HSE predicts that As on Si's site next to vanadium (V, which isn't a vacancy) on Si's site in 4H-SiC in P63mc (4H polytype, charge +1, spin 1/2, on the hexagonal site of Si and the quasi-cubic site of Si, about Cs symmetry, nucleus: Si with 4 C at 1.86 to 1.89 Å, 3.11 Å from the atom with the most spin, mean of 2 alike) (remark: the isotropic part lacks core polarization) has a ²⁹Si principal hyperfine coupling constant (smallest in magnitude) of -23.5 MHz, a ²⁹Si hyperfine parameter A2 (principal values ordered by magnitude) of -24.0 MHz and a ²⁹Si principal hyperfine coupling constant of largest magnitude of -28.9 MHz.